r²SCAN run on Mn3Pt (P63/mmc) finished: shear elastic modulus = 65.9 GPa, Young's modulus = 167 GPa, Poisson coefficient = 0.27, calculated density = 10.3 g/cm^3, incompressibility K = 120 GPa, universal elastic anisotropy index = 0.27 [observed: Mn3Pt (Pm-3m): bulk modulus 111 GPa]
r²SCAN run on MnRh2Al3 (P4/mmm) finished: mean Bader basin volume V_Bader of Mn = 16.3 Å³, mean Bader basin volume V_Bader of Rh = 21.8 Å³, mean Bader basin volume V_Bader of Al = 6.8 Å³
HSE06 run on RbScF4 (Cmcm) finished: computed smallest valence-to-conduction band separation at the same k-point = 8.69 eV, computed E_gap with SO coupling = 8.69 eV
r²SCAN run on Ti4CoNi (P4/mcc) finished: plasma energy ħω_p = 1.54 eV, v_F,rms = 1.10 ×10⁵ m/s, electrical resistivity times electron MFP = 26.2 ×10⁻¹⁶ Ω m², lowest plasma frequency ω_p = 1.53 eV, largest principal value of ω_p = 1.56 eV, product of bulk resistivity and mean free path (ρ_0λ) along the optimal axis = 25.9 ×10⁻¹⁶ Ω m²
r2SCAN+U run on AlCrO4 (Cmmm) finished: single-crystal elastic constant C11 = 534 GPa, single-crystal elastic constant C12 = 23.7 GPa, single-crystal elastic constant C13 = 107 GPa, single-crystal elastic constant C22 = 415 GPa, single-crystal elastic constant C23 = 159 GPa, single-crystal elastic constant C33 = 476 GPa
r²SCAN run on Ni6GeSb (P4/mmm), 121Sb Mössbauer spectrum finished: isomer shift (IS) at the Sb site relative to InSb = 2.88 mm/s, quadrupole coupling eQV_zz at the Sb site = -1.37 mm/s, V_zz(Sb) = 3.13 ×10²¹ V/m², asymmetry parameter η of the Sb EFG tensor = 0.00
r²SCAN run on NaRhF4 (P21/c) finished: shortest Rh–F distance = 1.96 angstrom, shortest Na–F distance = 2.21 angstrom
r²SCAN run on Rh3In2Sn2 (R-3m) finished: electronic DOS at the Fermi energy = 0.25 per eV per atom
r²SCAN run on Mg12AgIn3 (P4/mmm) finished: average Bader charge of Mg = 1.12 e, average Bader charge of Ag = -3.37 e, average Bader charge of In = -3.35 e
r²SCAN run on Hf3TiIr12 (P4/mmm) finished: intensity reflection coefficient at 450 nm = 59 %, intensity reflection coefficient at 550 nm = 50 %, intensity reflection coefficient at 633 nm = 50 %, intensity reflection coefficient at 650 nm = 49 %
r²SCAN run on Zr6NiAu2 (P-62m) finished: wavelength of the reflectance dip = 620 nm, reflectance at the dip minimum = 55 %
r²SCAN run on Sc2ZrSnB (P4/mmm) finished: single-crystal elastic constant C11 = 221 GPa, single-crystal elastic constant C12 = 35.7 GPa, single-crystal elastic constant C13 = 33.3 GPa, single-crystal elastic constant C33 = 255 GPa, single-crystal elastic constant C44 = 68.8 GPa, single-crystal elastic constant C66 = 69.8 GPa
r²SCAN run on Pb3UO6 (Pnma) finished: mean Bader basin volume V_Bader of Pb = 24.6 Å³, mean Bader basin volume V_Bader of U = 14.3 Å³, mean Bader basin volume V_Bader of O = 14.7 Å³
r2SCAN+rVV10 run on Na(O2)F2 (P-1) finished: d_NN(O–O) = 1.15 angstrom, shortest O–F distance = 2.07 angstrom, shortest Na–F distance = 2.28 angstrom
r2SCAN shifted to the HSE06 gap run on TlSrLaCuO5 (P4mm) finished: computed absorption edge offset above E_g = 1.07 eV, absorption threshold for vertical transitions at α = 10 μm⁻¹ = 2.96 eV, coefficient of direct absorption for 589 nm light = 0.00 per μm, theoretical maximum power conversion efficiency of a 0.5 μm thick solar cell from direct absorption = 4.0 %
r²SCAN run on AcIrAsO (P4/nmm) finished: plasma energy ħω_p = 3.14 eV, v_F,rms = 4.98 ×10⁵ m/s, electrical resistivity times electron MFP = 25.1 ×10⁻¹⁶ Ω m², lowest plasma frequency ω_p = 0.76 eV, largest principal value of ω_p = 3.81 eV, product of bulk resistivity and mean free path (ρ_0λ) along the optimal axis = 17.2 ×10⁻¹⁶ Ω m²
r²SCAN run on Ni4Rh4Ga (I4/mmm) finished: unscreened free-electron (Drude) plasma energy = 4.54 eV, lowest bare plasma energy over all polarisations = 4.34 eV, plasmonic figure of merit −ε′/ε″ at 633 nm = 0.79, solar absorptance of an opaque sample = 26 %, VLT (10 nm film) = 19 %, width of the energy range where the principal components of Re ε differ in sign = 0.00 eV
HSE06 run on Y6CoBr10 (P-1) finished: max abs(m) in Co atomic spheres = 1.21 Bohr magnetons, max abs(m) in Y atomic spheres = 0.12 Bohr magnetons
r²SCAN run on Y12Ni6Zn (Im-3) finished: plasma energy ħω_p = 1.43 eV, v_F,rms = 1.35 ×10⁵ m/s, electrical resistivity times electron MFP = 35.4 ×10⁻¹⁶ Ω m², spin polarization of the current = -7 %
r²SCAN run on SrPuIrO6 (P-31c) finished: effective mass of conduction electrons within the a–b plane = 3.7 m₀
r²SCAN run on Ca8N4Se (F-43m) finished: electron count per formula unit in the interstitial region = 0.95
r²SCAN run on Co2Pd2AsP (P4mm) finished: shortest Co–P distance = 2.19 angstrom, shortest Co–As distance = 2.31 angstrom, shortest Pd–P distance = 2.32 angstrom, shortest Pd–As distance = 2.44 angstrom
r²SCAN run on La2Au3Al4Si2 (Cmmm) finished: width of the energy range where the principal components of Re ε differ in sign = 0.00 eV, mean interband ε″ (800–2500 nm) = 33
r²SCAN run on Ba2CuGe2Si (Fmmm) finished: (ρλ)_max (worst transport axis) = 142 ×10⁻¹⁶ Ω m²
r²SCAN run on Sr2MgZn (P4/mmm) finished: wavelength of the reflectance dip = 400 nm, reflectance at the dip minimum = 47 %
r²SCAN run on La2MgPd3Ge4 (P-4m2) finished: intensity reflection coefficient at 450 nm = 42 %, intensity reflection coefficient at 550 nm = 45 %, intensity reflection coefficient at 633 nm = 48 %, intensity reflection coefficient at 650 nm = 48 %
r²SCAN run on RhTi3Se6 (R-3) finished: interband ε_2 at 3 eV = 10, interband ε_2 at 5 eV = 7.6
HSE06 run on Na4La3CeSe8 (R-3m) finished: computed energy band gap = 2.82 eV
r²SCAN run on Ba2Mg3AuSn4 (P-4m2) finished: interband ε_2 at 0.5 eV = 53, interband ε_2 at 0.75 eV = 23, interband ε_2 at 1 eV = 11, interband ε_2 at 1.25 eV = 8.9, interband ε_2 at 1.5 eV = 9.7, interband ε_2 at 2 eV = 15
r²SCAN run on Ag5MgSbO6 (P-31c) finished: bulk modulus K = 126 GPa
r2SCAN shifted to the HSE06 gap run on IrSbS (Pbca) finished: computed absorption edge offset above E_g = 0.31 eV, absorption threshold for vertical transitions at α = 10 μm⁻¹ = 2.53 eV, coefficient of direct absorption for 589 nm light = 0.00 per μm, theoretical maximum power conversion efficiency of a 0.5 μm thick solar cell from direct absorption = 12.6 %
r2SCAN+rVV10 run on C14H16N2 (P21/c) finished: m*_h (15° off [101]) = 5.0 m₀, hole effective mass along the b axis = 19 m₀, m*_h (25° off [10−1]) = 48 m₀